Computed values

SrCaMnWO6 in F-43m; r2SCAN+U; V/N: 12.8 A^3/atom
ordered CrAs0.5P0.5 in Pmmn; r²SCAN; V/N: 15.6 A^3/atom
ZrMnCo2Ir2Al2 in P-4m2; r²SCAN; V/N: 13.9 A^3/atom
Li5Ni3Mn2O10 in P-1; r2SCAN+U; V/N: 8.5 A^3/atom